Calculated properties

Compound, Space group, Method, Result
inverse Heusler Fe₂CoGa, -, r2SCAN, D_calc 8.49 g/cm3; formation energy ΔEcp relative to the most competing phases 69 meV per atom; cohesive energy of the solid 4.34 eV per atom; D(EF) 0.69 per eV per atom
Li₂HfBr₆, No. 162, HSE06+D3, calculated energy band gap 3.90 eV